DFT results

* IrAl in Pm-3m, #221, random distribution of interstitial nitrogen, defect-to-lattice-site ratio 2.8:100, initialized at the site selected by a machine-learned force field: DFT-PBEsol (remark: the interstitials may not be on their most stable site; many interstitials left their starting site) typical distance from N to the nearest N 3.85 Å, typical distance from N to the nearest Al 1.86 Å, typical distance from N to the nearest Ir 1.99 Å, typical distance from Al to the nearest Al 2.94 Å, typical distance from Al to the nearest Ir 2.54 Å, typical distance from Ir to the nearest Ir 2.96 Å
* Mo2N in I41/amd, #141, vacancies created by randomly removing N atoms, c = 3.1/100 per lattice site, or 9% relative to N sites only: DFT-PBEsol (remark: the perfect host distorts too; even the perfect host changes shape in PBEsol, so it may not keep this structure) typical distance from N to the nearest N 2.82 Å, typical distance from N to the nearest Mo 2.08 Å, typical distance from Mo to the nearest Mo 2.73 Å